Task: estimate the LAK on r²SCAN geometries result for an O atom (neighbours Ga at 1.83 Å (which has 4 O), In at 2.07 Å (5 O), Zn at 2.31 Å (5 O); 2.54 Å from the defect) at interstitial H (charge -1; as H on metal; nearest metals Zn at 1.6 Å, Zn at 1.8 Å, Ga at 2.8 Å, Ga at 3.0 Å and In at 3.1 Å) in amorphous InGaZnO4 (cooled at 3 K/ps) (remark: such values missed their lab check; a learned potential made the glass; usually not the lowest form at this charge).
Answer: quadrupole coupling C_Q of ¹⁷O -4.66 MHz and field-gradient asymmetry η 0.85